Compound	Space group	Method	Result
BaGdCuSeS2	Cmcm	r2SCAN+rVV10	energy offset ΔE to the next same-spin valence band 0.02 eV
orthorhombic Y₅RuSb₂	Pnma, no. 62	r2SCAN+rVV10	calculated fundamental gap including spin–orbit effects 0.00 eV
cubic Cs₂CuScI₆	Fm-3m, no. 225	r2SCAN+rVV10 shifted to the HSE06 gap	refractive index extrapolated to infinite wavelength 2.16; high-frequency dielectric constant 4.66; refractive index n (λ = 589 nm) 2.30; Abbe no. 8.6; E_onset (direct absorption, α = 1/μm) 2.99 eV; calculated energy difference ΔE (absorption onset minus band gap) 0.18 eV
orthorhombic ordered Pd₂Ge₀.₅Si₀.₅	Pnma, no. 62	r2SCAN	partial DOS of Pd 4d states at E_F per eV and Pd atom 0.12; partial DOS of Ge 4s states at E_F per eV and Ge atom 0.059; partial DOS of Ge 4p states at E_F per eV and Ge atom 0.27; partial DOS of Si 3p states at E_F per eV and Si atom 0.25